Calculated properties

Within PBE, ZrSi2 (space group Fddd) is found to have a formation energy of -0.57 eV/atom. Experiment gives ZrSi2 (Cmcm) a formation enthalpy of -162 kJ/mol.
Within r2SCAN, ReMoN (space group P3m1) is found to have a formation energy of -0.23 eV/atom.
Within HSE06, CuAgRbCl3 (space group P21) is found to have a formation energy of -1.12 eV/atom.
Within r2SCAN+U, CoNaSbO4 (space group Imma) is found to have a formation energy of -1.58 eV/atom.
LiMn6Ga2Ge4 (space group P6/mmm) was studied in PBE, where its formation energy equals -0.13 eV/atom.
Within PBE, NbZr2Mg (space group Fm-3m) is found to have a formation energy of 0.11 eV/atom.
Within PBE, Cu5LuS4 (space group P21/m) is found to have a formation energy of -0.57 eV/atom.
RbClF2 (space group P4/mmm) was studied in r2SCAN+rVV10, where its formation energy equals -1.84 eV/atom.